| crystal | space group | system | theory | remark | formation enthalpy [eV/atom] |
|---|---|---|---|---|---|
| BiPd5Se2 | I4/mmm, No. 139 | - | rVV10 | - | -0.22 |
| K3RbLi4Te4 | I4mm | - | r²SCAN | - | -1.26 |
| Mg6Pd2AlGa | Pmm2 | - | rev-vdW-DF2 | doubtful: it includes the strain energy of another functional's geometry | -0.32 |
| ZnBa2NAs | P21/m, No. 11 | - | PET-OMAD-S (machine-learned potential) | - | -0.78 |
| KBaSb | F-43m | - | HSE | - | -0.91 |
| LaTe2S | Cmcm | sheet, 1 layer | r²SCAN+D3(BJ) | - | -1.46 |
| Pt2NiCo8 | Cm, No. 8 | - | PET-OMat-S (machine-learned potential) | - | -0.03 |
| Ag3Cu4 | R3 | - | LDA | doubtful: it includes the strain energy of another functional's geometry | 0.12 |
| Sn4Ti6Zr | R-3m, No. 166 | - | PET-OMAD-S (machine-learned potential) | - | -0.49 |
| beta′-Mg9Si5 | - | - | SevenNet-l3i5 (machine-learned potential) | - | -0.03 |
| SnBe2SiSb3As | P1, No. 1 | - | r²SCAN | - | -0.04 |
| PtPd3La4Si4 | C2, No. 5 | - | MACE-MPA-0 (machine-learned potential) | - | -1.00 |
| W9V2Nb | Immm, No. 71 | - | r²SCAN+SOC | - | -0.06 |
| AuK2I5 | C2/m, No. 12 | - | r²SCAN | - | -1.03 |
| Mg4Ce2PtCu | Amm2 | - | PET-OMat-S (machine-learned potential) | - | -0.35 |
| Si3GeS8 | P1, No. 1 | - | PET-MAD-S 1.6+D3(BJ) (machine-learned potential) | - | -0.75 |
| Cu2LiNa3As2 | Pm, No. 6 | - | HSE | doubtful: it includes the strain energy of another functional's geometry | -0.47 |
| Co2Cs4SeS3F2 | Cm, No. 8 | - | HSE | - | -1.27 |
| La4RuIr | Cmmm | - | HSE | doubtful: it includes the strain energy of another functional's geometry | -0.51 |
| NaCs2As | P63/mmc, No. 194 | - | MACE-MPA-0 (machine-learned potential) | doubtful: it relaxed to a cell whose proportions differ from the given one's by over 8% | -0.33 |
| Sn8CdMgTe10 | P4/m, No. 83 | - | revTPSS | doubtful: it includes the strain energy of another functional's geometry | -0.37 |
| NbTa2P | Cmcm, No. 63 | - | r²SCAN+SOC | doubtful: it includes the strain energy of another functional's geometry | -0.68 |
| Zn10AuPd3Mg2 | Cm, No. 8 | - | r²SCAN | - | -0.30 |
| NaK3H4S4 | P1, No. 1 | - | PET-OMAD-S (machine-learned potential) | - | -0.73 |